DFT results

Q: What does ωB97M-V//ωB97X-D3(BJ) give for the gas-phase dissociative ionization e⁻ + CuCp(PMe3) → Cu(PMe3) + Cp⁺ + 2 e⁻ (remark: not checked against measurements)?
A: The thermochemical threshold energy at 0 K is 12.04 eV.

Task: estimate the r²SCAN-D4//ωB97X-D3(BJ) result for the reaction SiH(CF3)(g) + e⁻ → Si(CF3)⁻(g) + H(g) (remark: not checked against measurements).
Answer: thermochemical threshold energy at 0 K 1.07 eV

Task: estimate the ωB97M-V//ωB97X-D3(BJ) result for the electron-induced loss of a singly charged fluorine cation from gas-phase BF2(OH) leaving neutral BF(OH) and 2 free electrons (remark: not checked against measurements).
Answer: thermochemical threshold energy at 0 K 24.72 eV

Q: What does r²SCAN-D4//ωB97X-D3(BJ) give for the gas-phase ion-pair formation e⁻ + GaMe2(SiCl3) → GaMe2⁺ + SiCl3⁻ + e⁻ (remark: not checked against measurements)?
A: The thermochemical threshold energy at 0 K is 6.22 eV.

Q: What does PBE0-D3(BJ)//ωB97X-D3(BJ) give for the gas-phase ion-pair formation e⁻ + BMe2(OCH2CF3) → BMe(OCH2CF3)⁺ + CH3⁻ + e⁻ (remark: not checked against measurements)?
A: The thermochemical threshold energy at 0 K is 10.57 eV.

Task: estimate the PBE0-D3(BJ)//ωB97X-D3(BJ) result for the polar dissociation of an isolated TaCl2Br molecule to TaClBr⁺ and Cl⁻ by electron impact (remark: not checked against measurements; a ground state's spin is unsure).
Answer: thermochemical threshold energy at 0 K 8.87 eV

Q: What does PBE0-D3(BJ)//ωB97X-D3(BJ) give for the reaction Al(CF3)Cl(g) + e⁻ → AlCl⁺(g) + CF3(g) + 2e⁻ (remark: not checked against measurements)?
A: The thermochemical threshold energy at 0 K is 10.42 eV.

Q: What does ωB97M-V//ωB97X-D3(BJ) give for the gas-phase dissociative ionization e⁻ + TiCl4(PMe3) → TiCl4 + PMe3⁺ + 2 e⁻ (remark: not checked against measurements)?
A: The thermochemical threshold energy at 0 K is 8.62 eV.

Q: What does CCSD(T)//ωB97X-D3(BJ) give for the reaction TaCl2I(g) + e⁻ → TaCl2⁻(g) + I(g) (remark: not checked against measurements; a ground state's spin is unsure)?
A: The thermochemical threshold energy at 0 K is 1.61 eV.

Task: estimate the PBE0-D3(BJ)//ωB97X-D3(BJ) result for the gas-phase dissociative ionization e⁻ + dmap → (CH3)2NCH2CHCH3⁺ (rearranged) + O + 2 e⁻ (parent molecule: 1-dimethylamino-2-propoxyl radical) (remark: not checked against measurements).
Answer: thermochemical threshold energy at 0 K 8.93 eV

Q: What does PBE0-D3(BJ)//ωB97X-D3(BJ) give for the gas-phase DEA reaction W(O)H2 + e⁻ → W(O)H + H⁻ (remark: not checked against measurements)?
A: The thermochemical threshold energy at 0 K is 2.63 eV.

Task: estimate the ωB97M-V//ωB97X-D3(BJ) result for the gas-phase ion-pair formation e⁻ + iPrNH2 → CH3CH(CH2)NH2⁺ (rearranged) + H⁻ + e⁻ (parent molecule: isopropylamine) (remark: not checked against measurements).
Answer: thermochemical threshold energy at 0 K 8.24 eV

Q: What does r²SCAN-D4//ωB97X-D3(BJ) give for the gas-phase electron-impact dissociative ionization e + SiH2I → SiHI⁺ + H + 2e (remark: not checked against measurements)?
A: The thermochemical threshold energy at 0 K is 11.26 eV.

Task: estimate the PBE0-D3(BJ)//ωB97X-D3(BJ) result for the gas-phase dissociative ionization e⁻ + ZnEt(nBu) → Zn(nBu) + C2H5⁺ + 2 e⁻ (remark: not checked against measurements).
Answer: thermochemical threshold energy at 0 K 10.87 eV

Q: What does B2GP-PLYP-D3(BJ)//ωB97X-D3(BJ) give for the polar dissociation of an isolated GaCl2(OH2) molecule to GaCl(OH2)⁺ and Cl⁻ by electron impact (remark: not checked against measurements)?
A: The thermochemical threshold energy at 0 K is 7.36 eV.

Task: estimate the B2GP-PLYP-D3(BJ)//ωB97X-D3(BJ) result for the gas-phase electron-impact dissociative ionization e + MoOCl3 → MoCl3⁺ + O + 2e (remark: not checked against measurements).
Answer: thermochemical threshold energy at 0 K 15.20 eV